DD-PBE0 predicts that ordered In0.5Al0.5Cl3 [C2] (+1% strain applied along the [100] axis) has a calculated VBM–CBM gap of 6.59 eV. DFT-HSE06 predicts that NaGaTe2 [P-4m2] has a calculated VBM–CBM gap of 1.14 eV. AM05 predicts that V2CSb [P63/mmc] has a calculated VBM–CBM gap of 0.00 eV. PBEsol+DMFT gives TiMo2TaSi4 [Pmm2] a calculated VBM–CBM gap of 0.00 eV.